Computed values

rigid-ion Morse (force field) predicts that monoclinic Mg1 O2 Zn1 (Cm) has a bulk modulus of 134 GPa.
PET-MAD-S 1.6 (machine-learned potential) gives Pd2Pb3 (P-3m1) a bulk modulus of 67 GPa.
SevenNet-l3i5+D3(BJ) (machine-learned potential) predicts that trigonal Ge1 O6 Zr2 (P3̄m1) has a bulk modulus of 239 GPa.
PBE+D3 predicts that cubic Al4 As3 Sb1 (P4̄3m) has a bulk modulus of 64 GPa.
PBE predicts that monoclinic Al1 As3 P1 Sb3 (Pm) has a bulk modulus of 34 GPa.
MACE-MPA-0+D3(BJ) (machine-learned potential) gives monoclinic Li1 Sb1 Se2 (Cm) a bulk modulus of 39 GPa.
bond-order (force field) gives cinnabar-type CdTe (P3121) a bulk modulus of 35 GPa. Measurements on CdTe (F-43m) find a bulk modulus of 42.1 GPa.
MACE-MPA-0 (machine-learned potential) gives monoclinic O4 Si1 Sn1 (P2) a bulk modulus of 25 GPa.
LDA gives monoclinic Pb7 Se6 Te1 (C2/m) a bulk modulus of 57 GPa.
PET-OMAD-S (machine-learned potential) predicts that monoclinic As1 In5 P4 (Cm) has a bulk modulus of 63 GPa.
PET-OMat-S (machine-learned potential) predicts that tetragonal Nb3 W1 (P4/mmm) (with the lattice vectors of WMo₃) has a bulk modulus of 312 GPa.
BLYP gives TlPbI3 (Pm-3m) a bulk modulus of 13 GPa.
SevenNet-l3i5 (machine-learned potential) predicts that monoclinic Co2 Mn3 Pt5 (P2/m) has a bulk modulus of 171 GPa.
PBEsol gives tetragonal gadolinium oxide (P4̄m2) a bulk modulus of 112 GPa. As measured, Gd2O3 (cubic C-type, Ia-3) has a bulk modulus of 188 GPa (pressure derivative fixed at 4).
MACE-MPA-0 (machine-learned potential) gives trigonal C1 Mo1 Ti1 (P3m1) a bulk modulus of 269 GPa.
MACE-MPA-0 (machine-learned potential) gives Co5Pt3SiGe3 (P3m1) a bulk modulus of 187 GPa.
PBEsol gives rhombohedral Cd5 S1 Se2 Te2 (R3m) a bulk modulus of 48 GPa.
PBE gives orthorhombic Co5 Rh1 (Pmm2) a bulk modulus of 211 GPa.
SevenNet-0 (machine-learned potential) predicts that monoclinic Al1 N6 Sc5 (C2/m) has a bulk modulus of 196 GPa.
GFN1-xTB (tight binding) gives rhombohedral Al7 As3 P4 (R3m) a bulk modulus of 69 GPa.
PET-MAD-S 1.6 (machine-learned potential) predicts that monoclinic C2 Ge3 Sn5 (Cm) has a bulk modulus of 65 GPa.
PBEsol gives cubic titanium nitride (Fm3̄m) (with the lattice vectors of ZrN) a bulk modulus of 88 GPa. Experimentally, unstrained TiN (rock-salt, Fm-3m) has a bulk modulus of 318 GPa.
r2SCAN gives Cu3Au-type Pt₃In a bulk modulus of 219 GPa.
PBE predicts that rhombohedral Au1 Cu3 O1 S1 (R3m) (remark: doubtful) has a bulk modulus of 85 GPa.